Simulation summary

C5 Si3 Ti2 (R3m, no. 160)
functional: r2SCAN
hole mass (harmonic mean over directions): 0.728 m_e

As1 Na1 Sn1 (P3m1, no. 156)
functional: WC
hole mass (harmonic mean over directions): 0.413 m_e

Ca1 Cl2 I2 Rb2 (I4/mmm, no. 139)
functional: r2SCAN
hole mass (harmonic mean over directions): 1.361 m_e

Ca1 P2 Sn1 (I-42d, no. 122)
functional: PBEsol
hole mass (harmonic mean over directions): 0.384 m_e

MgHgSiGeAs4 (I-4)
functional: PBEsol
remark: doubtful: the gap is so narrow that the bands may be inverted
hole mass (harmonic mean over directions): 0.072 m_e

F6 Fe1 In1 Sr1 (P3m1, no. 156)
functional: r²SCAN+rVV10
hole mass (harmonic mean over directions): 1.965 m_e
largest spin moment on one atom: 4.123 μB

Al1 As2 In2 P1 (P3m1, no. 156)
functional: r2SCAN
hole mass (harmonic mean over directions): 0.171 m_e

Ca3 N4 Se1 Sr5 (Cm, no. 8)
functional: r2SCAN
hole mass (harmonic mean over directions): 0.659 m_e

Br1 Cs2 I3 Pb1 (Immm, no. 71)
functional: LDA
hole mass (harmonic mean over directions): 0.291 m_e

Ag2 Mg1 S3 Se1 Si1 (Cm, no. 8)
functional: PBEsol
remark: doubtful
hole mass (harmonic mean over directions): 0.877 m_e

ordered ZnS0.8Se0.2 (R3m, no. 160)
functional: mTASK
hole mass (harmonic mean over directions): 0.478 m_e

Cd5 Mg2 Te7 (Imm2, no. 44)
functional: r2SCAN
hole mass (harmonic mean over directions): 0.342 m_e
shear modulus (Hill average): 13.88 GPa
Young's modulus (Hill average): 37.27 GPa
Poisson's ratio (Hill average): 0.342
longitudinal speed of sound in a polycrystal: 3.361 km/s
transverse speed of sound in a polycrystal: 1.646 km/s

In3AlAs2Sb2 (Pmm2)
functional: r2SCAN
remark: doubtful: the gap is so narrow that the bands may be inverted
hole mass (harmonic mean over directions): 0.061 m_e

ordered Mg0.25Zn0.75Se (Pm, no. 6)
functional: r2SCAN
hole mass (harmonic mean over directions): 0.402 m_e

Be1 Cd2 Hg2 S5 (Imm2, no. 44)
functional: PBEsol
hole mass (harmonic mean over directions): 0.204 m_e
shear modulus (Hill average): 20.74 GPa
Young's modulus (Hill average): 56.32 GPa
Poisson's ratio (Hill average): 0.358
longitudinal speed of sound in a polycrystal: 3.994 km/s

Cl1 Cs1 H1 Rb1 (R3m, no. 160)
functional: TPSS
remark: doubtful
hole mass (harmonic mean over directions): 7.699 m_e